DFT results

With harmonic transition-state theory on RPBE//rev-vdW-DF2, we obtain for the reaction cyclo[C(CHCH3)CH(O)CHCHCH]* + O* → cyclo[C(CHCH2)CH(O)CHCHCH]* + OH* on Rh(100) a log10 of the forward rate constant in s⁻¹ (200 °C, per site at unit coverages) of 1.7, a log10 of the forward rate constant in s⁻¹ (300 °C, per site at unit coverages) of 3.5, a log10 of the forward rate constant in s⁻¹ (400 °C, per site at unit coverages) of 4.8 and a log10 of the backward rate constant in s⁻¹ (300 °C, per site at unit coverages) of 1.2.
Calculations on RuCl4* + B* → RuCl3* + BCl* on Ru(0001) (23.6 B/nm² precoverage) (in-plane cell area 1.02 nm²) with harmonic transition-state theory on rev-vdW-DF2 (remark: this method missed its lab check on clean surfaces' barriers; the surface itself rearranges; a bond is so stretched that an adsorbate may be little more than its pieces; an adsorbed state may be short-lived; the layer has a lower arrangement that the search missed; the barrier may be far too high, as the path may not begin at the reactant's lowest pose; the search may have missed a lower arrangement of the layer; the barrier may be far too high, as the top wasn't joined to the reactant; the barrier may be too low, as DFT didn't follow the whole path; no saddle, as the path falls straight to the products; may be too fast, as any rise to the separated fragments isn't counted) yield a log10 of the forward rate constant in s⁻¹ (200 °C, per site at unit coverages) of 5.0, a log10 of the forward rate constant in s⁻¹ (300 °C, per site at unit coverages) of 6.5 and a log10 of the forward rate constant in s⁻¹ (400 °C, per site at unit coverages) of 7.5.
With harmonic transition-state theory on r2SCAN+rVV10//rev-vdW-DF2, we obtain for the reaction Ir(C2H4)2(acac)* + O* → Ir(C2H4)2* + CH3C(O)2CHC(CH3)O* on Ir(211) precovered with 7.7 O per nm² (1.82 nm² cell, acac: acetylacetonate) (remark: the same calculation in rev-vdW-DF2 missed its lab check on clean surfaces' barriers; the barrier may be too high, as the path starts above the reactants' lowest state; the path may rise further; only an estimate, as no saddle converged; may be too fast, as any rise to the separated fragments isn't counted) a log10 of the forward rate constant in s⁻¹ (200 °C, per site at unit coverages) of -13.0, a log10 of the forward rate constant in s⁻¹ (300 °C, per site at unit coverages) of -8.8 and a log10 of the forward rate constant in s⁻¹ (400 °C, per site at unit coverages) of -5.8.
With harmonic transition-state theory on optB88-vdW//rev-vdW-DF2, we obtain for the reaction MoCp2Cl2* → Mo(cyclo[CCHCHCHCH])CpCl2* + H* on Mo(110) precovered with 11.4 Si per nm² (1.75 nm² cell) (remark: the same calculation in rev-vdW-DF2 missed its lab check on clean surfaces' barriers; the surface itself rearranges; may be too fast, as any rise to the separated fragments isn't counted) a log10 of the forward rate constant in s⁻¹ (200 °C) of 3.4, a log10 of the forward rate constant in s⁻¹ (300 °C) of 5.0, a log10 of the forward rate constant in s⁻¹ (400 °C) of 6.2 and a log10 of the reaction probability per collision from the gas (300 °C) of -2.4.